Computed values

Task: estimate the r²SCAN+D3(BJ) result for rhombohedral As2Te3 (+1.6% biaxial strain parallel to (0001), zero out-of-plane strain).
Answer: lowest q = 0 optical phonon frequency ν_opt (minus sign if imaginary) -46.00 cm^-1

Q: What does HSE06 give for cubic MgPtPdSi [F-43m]?
A: The lowest q = 0 optical phonon frequency ν_opt (minus sign if imaginary) is 90.88 cm^-1.

Task: estimate the PBEsol result for monoclinic AgZnAlSe3 [Cm].
Answer: lowest q = 0 optical phonon frequency ν_opt (minus sign if imaginary) 36.61 cm^-1

Q: What does PET-MAD-S 1.6 (machine-learned potential) give for tetragonal AgPdSn2 [P4/mmm]?
A: The lowest q = 0 optical phonon frequency ν_opt (minus sign if imaginary) is 28.75 cm^-1.

Q: What does rVV10 give for trigonal TiSnTaSe6 [P3m1] (biaxially strained by -1% in the (10-10) plane)?
A: The lowest q = 0 optical phonon frequency ν_opt (minus sign if imaginary) is 20.67 cm^-1.

Q: What does SevenNet-0 (machine-learned potential) give for monoclinic ZrV2TaN4 [P2/m]?
A: The lowest q = 0 optical phonon frequency ν_opt (minus sign if imaginary) is -164.3 cm^-1.

Task: estimate the PBEsol result for tetragonal YAgNiGe2 [I-4m2].
Answer: lowest q = 0 optical phonon frequency ν_opt (minus sign if imaginary) 75.61 cm^-1, phonon-limited in-plane resistivity ρab at 300 K 20.35 μΩ-cm, phonon-limited resistivity along the c axis at 300 K 10.59 μΩ-cm, EPC constant λ 0.317 and 300 K electron mean free path 8.819 nm

Q: What does PET-OMAD-S (machine-learned potential) give for rhombohedral Sc2BiAs [R-3m]?
A: The lowest q = 0 optical phonon frequency ν_opt (minus sign if imaginary) is 113.6 cm^-1.

Task: estimate the r²SCAN result for cubic LiBaIrH6 [F-43m].
Answer: lowest q = 0 optical phonon frequency ν_opt (minus sign if imaginary) -57.29 cm^-1, ε∞ (isotropic average) 3.615, n∞ (orientational average) 1.901 and refractive index difference ne − no 0.000

Task: estimate the r²SCAN result for CaNiLiGa [R3m] (on the lattice of SrNiLiGa).
Answer: lowest q = 0 optical phonon frequency ν_opt (minus sign if imaginary) 110.8 cm^-1

Q: What does r²SCAN give for stannite-type Cu2CdGeTe4?
A: The lowest q = 0 optical phonon frequency ν_opt (minus sign if imaginary) is 43.92 cm^-1, the isotropic average of the lattice thermal conductivity tensor at 300 K is 5.433 W/mK, the κL (⊥ c, 300 K) is 5.756 W/mK, the phonon thermal conductivity along the c-axis at 300 K is 4.786 W/mK and the average lattice thermal conductivity of the isotopically pure crystal at 300 K is 5.524 W/mK.

Task: estimate the r²SCAN result for trigonal CdZn2Se3 [P3m1].
Answer: lowest q = 0 optical phonon frequency ν_opt (minus sign if imaginary) 37.17 cm^-1